Computed values

With SCAN+rVV10, we obtain for ZrCoGe2 (zirconium cobalt germanide) in #129 a R at 589 nm of 55.24 %, a refractive index at a wavelength of 589 nm of 3.002, an extinction coefficient κ (λ = 589 nm) of 3.289, a refractive index at a wavelength of 193 nm of 1.712 and an extinction coefficient κ (λ = 193 nm) of 2.355.

Calculations on Pd9InSn2 intermetallic in #123 with DFT (PBEsol) yield a R at 589 nm of 69.76 %, a refractive index at a wavelength of 589 nm of 2.863, an extinction coefficient κ (λ = 589 nm) of 4.790 and an extinction coefficient κ (λ = 193 nm) of 1.655.

With r2SCAN meta-GGA, we obtain for BaCo2H6 (barium cobalt hydride) in #191 a R at 589 nm of 24.32 %, a refractive index at a wavelength of 589 nm of 1.300, an extinction coefficient κ (λ = 589 nm) of 1.258, a refractive index at a wavelength of 193 nm of 1.963 and an extinction coefficient κ (λ = 193 nm) of 1.035.

Calculations on Au (+1.5% biaxial strain in the (111) plane, other dimensions held) with AM05 yield a R at 589 nm of 53.10 %, a refractive index at a wavelength of 589 nm of 1.369, an extinction coefficient κ (λ = 589 nm) of 2.463, a refractive index at a wavelength of 193 nm of 1.848 and an extinction coefficient κ (λ = 193 nm) of 1.542. When unstrained Au (Fm-3m) is measured, the refractive index is 0.2 (at 600 nm, interference layer reflectometry).

Calculations on MgHg5Se6 in R32 with r2SCAN meta-GGA yield a R at 589 nm of 31.04 %, a refractive index at a wavelength of 589 nm of 3.177, an extinction coefficient κ (λ = 589 nm) of 0.991, a refractive index at a wavelength of 193 nm of 1.895 and an extinction coefficient κ (λ = 193 nm) of 1.455.

Calculations on Cu2HgSnS2Se2 in P1 (at 4 GPa) with optB86b-vdW+U yield a R at 589 nm of 30.26 %, a refractive index at a wavelength of 589 nm of 3.146, an extinction coefficient κ (λ = 589 nm) of 0.925, a refractive index at a wavelength of 193 nm of 1.950 and an extinction coefficient κ (λ = 193 nm) of 1.809.

Calculations on MoGeO2 in #156 with r2SCAN+rVV10 yield a R at 589 nm of 77.66 %, a refractive index at a wavelength of 589 nm of 1.175, an extinction coefficient κ (λ = 589 nm) of 4.038, a refractive index at a wavelength of 193 nm of 2.061 and an extinction coefficient κ (λ = 193 nm) of 1.306.

With r2SCAN meta-GGA, we obtain for Ga3Al3N5P in #25 (-1.5% uniaxial strain along [010], other dimensions held) a R at 589 nm of 17.48 %, a refractive index at a wavelength of 589 nm of 2.433, an extinction coefficient κ (λ = 589 nm) of 0.093, a refractive index at a wavelength of 193 nm of 2.726 and an extinction coefficient κ (λ = 193 nm) of 1.754.

With DFT (PBEsol), we obtain for rutile RuO2 (remark: doubtful: two programs disagree under PBEsol) a R at 589 nm of 43.05 %, an extinction coefficient κ (λ = 589 nm) of 1.406 and an extinction coefficient κ (λ = 193 nm) of 1.276.

Calculations on Rb2SnCl4I2 in #139 with DFT-LDA yield a R at 589 nm of 13.60 %, a refractive index at a wavelength of 589 nm of 2.147, an extinction coefficient κ (λ = 589 nm) of 0.192, a refractive index at a wavelength of 193 nm of 2.011 and an extinction coefficient κ (λ = 193 nm) of 0.984.

With MS0, we obtain for TaSi2 (tantalum silicide) in #62 a R at 589 nm of 37.73 %, a refractive index at a wavelength of 589 nm of 3.593, an extinction coefficient κ (λ = 589 nm) of 1.410, a refractive index at a wavelength of 193 nm of 2.100 and an extinction coefficient κ (λ = 193 nm) of 3.544. Measurements on TaSi2 (P6222) find a refractive index of 3.607.

With r2SCAN+rVV10, we obtain for MoSnS2Te2 in P-3m1 (on the lattice of ZrSnS2Te2) a R at 589 nm of 33.78 %, a refractive index at a wavelength of 589 nm of 3.309, an extinction coefficient κ (λ = 589 nm) of 1.192, a refractive index at a wavelength of 193 nm of 1.191 and an extinction coefficient κ (λ = 193 nm) of 1.778.

With TPSS, we obtain for TiMoTaC3 (titanium molybdenum tantalum carbide) in #5 a R at 589 nm of 40.94 %, a refractive index at a wavelength of 589 nm of 2.791, an extinction coefficient κ (λ = 589 nm) of 2.128, a refractive index at a wavelength of 193 nm of 1.927 and an extinction coefficient κ (λ = 193 nm) of 2.424.

With r2SCAN+rVV10, we obtain for graphite (C) in #194 a R at 589 nm of 27.10 %, a refractive index at a wavelength of 589 nm of 2.501, an extinction coefficient κ (λ = 589 nm) of 1.210, a refractive index at a wavelength of 193 nm of 0.819 and an extinction coefficient κ (λ = 193 nm) of 0.626. In experiments on it, the refractive index is 2.5 (graphite, at 589 nm).

With DFT (PBEsol), we obtain for Fe3NiN4 in P-43m a R at 589 nm of 67.24 %, an extinction coefficient κ (λ = 589 nm) of 4.197 and a refractive index at a wavelength of 193 nm of 1.220.

Calculations on HfTa4C3N in #8 (+1% uniaxial strain along [100], other dimensions held) with r2SCAN meta-GGA yield a R at 589 nm of 59.13 %, a refractive index at a wavelength of 589 nm of 3.257, an extinction coefficient κ (λ = 589 nm) of 3.708, a refractive index at a wavelength of 193 nm of 2.146 and an extinction coefficient κ (λ = 193 nm) of 1.839.